Computed values

r²SCAN+rVV10 predicts that the etch step (*O)3SiF + HF(g) + H2O(g) → (*O)2SiF2 + *OH + H2O(g) (HF breaking the Si-O back bond, with H2O as the proton's relay) on α-quartz SiO2(10-10) with 7.6 vicinal silanols per nm² (1.31 nm² supercell) (remark: the reference surface relaxed to a lower form) has a length of the newly formed Si-F bond in the product of 1.56 Å and a length of the newly formed O-H bond in the product of 0.97 Å.